TaMoN (space group P4/nmm), Mg substituting for Mo, 1 in 8 by PBEsol -> density of states within about 0.4 eV of the Fermi level 0.344 states/eV per atom
As$_{2}$C$_{2}$HfTa$_{3}$ (space group P3m1) by r2SCAN+SOC -> density of states within about 0.4 eV of the Fermi level 0.255 states/eV per atom
MoNbSSe$_{5}$W (space group Cm) by r2SCAN+D3(BJ) -> density of states within about 0.4 eV of the Fermi level 0.341 states/eV per atom, energy of mixing from NbMo2SSe5 and NbW2SSe5 in the Cm structure -1.356 meV/atom
GaMo$_{6}$Si (space group Pm$\bar{3}$), Nb replacing Mo (Nb$_\text{Mo}$), 1-in-24 replacement by HISS -> density of states within about 0.4 eV of the Fermi level 0.367 states/eV per atom
FeCo2Pt5Ni2 (space group P4/mmm) by rev-vdW-DF2 -> density of states within about 0.4 eV of the Fermi level 1.258 states/eV per atom, spin polarisation near the Fermi level -43.63 %, largest spin moment on one atom 2.877 μB
CGe$_{4}$Sn$_{3}$ (space group P3m1), neutral vacancy on the Ge sublattice (V$_\text{Ge}$) (site 3 of 4), simulation box of 32 atoms by optB88-vdW -> density of states within about 0.4 eV of the Fermi level 0.264 states/eV per atom
BaAg2Ge2 (space group I4/mmm) by PBEsol -> density of states within about 0.4 eV of the Fermi level 0.366 states/eV per atom
BGaNi$_{3}$ (space group R$\bar{3}$m) by HSE06 -> density of states within about 0.4 eV of the Fermi level 0.368 states/eV per atom
BaGa$_{2}$Ni (space group Cmcm), Fe replacing Ni (Fe$_\text{Ni}$), 1-in-8 replacement by HSE12 -> density of states within about 0.4 eV of the Fermi level 0.390 states/eV per atom, spin polarisation near the Fermi level 1.15 %, largest spin moment on one atom 3.030 μB
Mo$_{5}$Pt$_{2}$Ti (space group P$\bar{4}$m2), neutral H interstitial (H$_\text{i}$), simulation box of 32 atoms by optB88-vdW -> density of states within about 0.4 eV of the Fermi level 0.988 states/eV per atom
Ag$_{2}$Cl$_{6}$Rh (space group R$\bar{3}$) by HSE06+D3(BJ) -> density of states within about 0.4 eV of the Fermi level 0.795 states/eV per atom
Pd$_{3}$Ti$_{2}$ (space group Cmcm), (010) surface, thickness t = 7.0 Å by HSE06 -> density of states within about 0.4 eV of the Fermi level 0.620 states/eV per atom
Sr2Mg5In3 (space group P-4m2), neutral In-on-Sr antisite, 30-atom cell by LDA -> density of states within about 0.4 eV of the Fermi level 0.464 states/eV per atom
cubic strontium ferrate(IV) by PBEsol -> density of states within about 0.4 eV of the Fermi level 0.243 states/eV per atom, spin polarisation near the Fermi level -34.63 %, largest spin moment on one atom 2.658 μB [measured: ordered moment = 2.7 μB (cubic perovskite, for Fe, 77 K, stoichiometric, helical order)]
Ga$_{8}$N$_{3}$P$_{3}$Sb$_{2}$ (space group Pm), neutral N self-interstitial (N$_\text{i}$), simulation box of 32 atoms by HSE06 -> density of states within about 0.4 eV of the Fermi level 0.094 states/eV per atom
Ir$_{2}$MgMo (space group P4/mmm) by vdW-DF -> density of states within about 0.4 eV of the Fermi level 0.584 states/eV per atom